{"formula": "ZrTiCl2F2", "sg": "P-6m2", "case": "superlattice with 1/1 periodicity", "xc": "SCAN", "electronic DOS in a window of about ±0.4 eV centered on the Fermi energy [states/eV per atom]": 0.530, "spin polarization P close to the Fermi level [%]": 50.15, "largest atomic spin magnetic moment [Bohr magnetons]": 1.617}
{"formula": "InGaSe2", "case": "two-dimensional structure, two stacked monolayers, same orientation, selenium over hollow sites", "xc": "r2SCAN+D3(BJ)", "remark": "doubtful", "ionization potential (IP) [eV]": 6.0}
{"formula": "Mn6AgZnN2", "sg": "P4/mmm", "xc": "DFT (PBEsol)", "volume per atom [Å3/atom]": 11}
{"formula": "Ru4Zn2SnGe", "sg": "P4/mmm", "case": "superlattice with 2/2 periodicity", "xc": "DFT (PBEsol)", "volume per atom [Å3/atom]": 14}